We ran mBJ on Pb2ZrTiO6 (P4/mmm) and found that its hole mass (harmonic mean over directions) is 0.573 m_e. We ran HSE06@PBE on inverse spinel magnesium gallate (Imma) (under uniaxial strain of -0.8% in the [010] direction) and found that its calculated smallest direct gap is 4.497 eV. When SnSiS (P4/nmm) (at 6 GPa) is calculated with GGA-PBEsol, the lattice constant a is 3.461 Å, the lattice constant c is 9.173 Å, the density is 5.405 g/cm³, the mean distance to the nearest neighbour is 2.592 Å and the mean distance from the Sn site to its 9 nearest neighbours is 2.874 Å. When Hf2ZrTiO8 (Cm) (-3% biaxial strain in the (010) plane, other dimensions held) is calculated with GGA-PBE, the calculated smallest direct gap is 3.305 eV. We ran GGA-PBE on SrFe₃Si₂ (Imma) and found that its calculated gap between filled and empty bands at the mesh's k-points, which can be wider than the band gap (0 if under 0.1 eV) is 0.00 eV. We ran HSE06@PBE on Na₂CaOF₂ (P4/mmm) ((001)-plane biaxial strain: -0.5%) and found that its calculated band gap is 3.81 eV. We ran CHGNet 0.3.0 (machine-learned potential) on Nb3ZrCN3 (Pm) (+1.2% biaxial strain in the (001) plane) and found that its energy relative to the unstrained cell is 3.375 meV/atom and its mean in-plane stress, positive in tension is 3.950 GPa. When an atomically thin sheet of BO₂N (uniaxial ΔL/L0 = -0.5% along the in-plane direction orthogonal to a shortest lattice vector) is calculated with PBE0@PBE (remark: doubtful), the electron affinity is 5.91 eV. We ran GLLB-SC on GeSnO₄ (Pmn2₁) and found that its electron effective mass is 0.25 m_e. We ran BLYP on hafnium titanate (I4₁/amd) and found that its calculated smallest direct gap is 3.393 eV. We ran GGA-PBEsol on BaSrF4 (P4/mmm) and found that its formation energy is -3.90 eV/atom. We ran GGA-PBEsol on InAlN₂ (Cm) ((001)-plane biaxial strain: +1.6%) and found that its hole mass (harmonic mean over directions) is 0.450 m_e, its energy relative to the unstrained cell is 5.463 meV/atom and its mean in-plane stress, positive in tension is 4.198 GPa.